DFT results

With r²SCAN0, we obtain for trigonal Mg3Hg3Se4Te2 (P3m1, trigonal) (at a pressure of 3 GPa) a volume of 27.9 Å³/atom.

Calculations on monoclinic Sr2Ni2CP2 (C2/m, monoclinic) with r²SCAN yield a density of 4.854 g/cm³, a mean distance to the nearest neighbour of 2.191 Å, a lattice constant a of 11.17 Å, a lattice constant b of 3.935 Å, a lattice constant c of 7.029 Å and a β of the conventional cell of 125.7 °.

Calculations on orthorhombic SrRhCoSnSi (Imm2, orthorhombic) with vdW-DF2 yield a density of states within about 0.2 eV of the Fermi level of 0.429 states/eV per atom.

With r²SCAN, we obtain for MnAg3 (I4/mmm) (remark: not the ground state) a bulk modulus of 100 GPa.

With GGA-PBEsol, we obtain for tetragonal Fe5GaAl2 (P4/mmm, tetragonal) a magnetic moment of 0.55 μB/atom.

Calculations on monoclinic Tl4HClBr2 (P2/m, monoclinic) with GGA-PBEsol yield a density of 7.047 g/cm³, a mean distance to the nearest neighbour of 2.886 Å, a lattice constant a of 7.488 Å, a lattice constant b of 4.558 Å, a lattice constant c of 7.562 Å and a β of the conventional cell of 112.2 °.

Calculations on hexagonal ordered Ga0.5Al0.5Se (P-6m2, hexagonal) (-3% equibiaxial strain in (0001)) with LDA yield a hole mass (harmonic mean over directions) of 0.429 m_e.

With r²SCAN, we obtain for orthorhombic Ce2Cu2O2TeS (Imma, orthorhombic) a volume of 18.2 Å³/atom.

With r²SCAN, we obtain for Cs5AuO2Te (P4/mmm) (-0.75% uniaxial strain along [001]) (remark: doubtful) an electron effective mass of 1.02 m_e.

With HSE06+D3, we obtain for monoclinic In5GaSe6 (Cm, monoclinic) a shortest distance from Se to its first shell of neighbours of 2.461 Å and a longest distance from Se to its first shell of neighbours of 2.656 Å.

Calculations on Zr3Ru3Si2Ge (P-62c) with HSE03 (remark: doubtful: it includes the strain energy of another functional's geometry) yield an energy relative to the P-62m order with 50% unlike pairs of -53.60 meV/atom.

With LDA, we obtain for SrCoCuZn (R3m) a magnetic moment of 0.10 μB/atom.

With HSE06, we obtain for trigonal SbAl4BAs6 (P3m1, trigonal) (remark: doubtful: it includes the strain energy of another functional's geometry) a formation energy of -0.21 eV/atom.

With HSE06, we obtain for tetragonal CsCd4Bi3 (P4/mmm, tetragonal) (remark: doubtful: it includes the strain energy of another functional's geometry) a formation energy of -0.19 eV/atom.

Calculations on tetragonal HgCr2O4 (I41/amd, tetragonal) (-3% biaxial strain in (100), no Poisson relaxation) with PBEsol+DMFT yield a calculated band gap of 1.72 eV.

With r²SCAN+rVV10, we obtain for Hf3Mo2Se9Te (P3m1) (at 0.5 GPa) a lattice constant a of 3.619 Å, a lattice constant c of 30.90 Å, a density of 7.420 g/cm³, a mean distance to the nearest neighbour of 2.627 Å, a shortest distance from Te to its first shell of neighbours of 2.765 Å and a longest distance from Te to its first shell of neighbours of 2.765 Å.